[r2SCAN meta-GGA] sodium zinc arsenate (NaZnAsO4) [I-4], -1% strain applied along the [100] axis: lowest zone-centre optic mode frequency (negative when imaginary) = 115.4 1/cm, orientationally averaged electronic relative permittivity ε_r,∞ = 2.746, n_∞ (orientational average) = 1.657
[MACE-MPA-0 (machine-learned potential)] AgCuAl2O4 [P-6m2] (remark: without LO-TO splitting): highest Γ-point phonon frequency = 732 1/cm